DFT results

compound	case	functional	remark	d_Ru-O [Å]	smallest bond length d(Ru–Ru) [Å]	maximum bond distance r_max(Ru–Ru) [Å]	Ru(surface)-Br(adsorbate) bond distance [Å]
(0001) face of ruthenium with 25% of its hcp hollows filled by oxygen in a 2×2 superstructure	surface Ru atom (bonded to O and 9 Ru, and to Br of the adsorbate; 1.1 Å below the adsorbate-free surface's top heavy atom; one of 5 alike) beside reacted Br2 (split into 2 × Br (on Ru)), adsorbate coverage of 0.99 per nm²	r2SCAN+rVV10	other products may be lower	2.02	2.59	2.83	2.60